Computed values

Substitutional Pb on the As site (PbAs) in tetragonal SnCu5As (space group P4/mmm) (substitution level 1/4) was studied in DFT (r2SCAN), where its substitution energy E_sub equals 1.28 eV.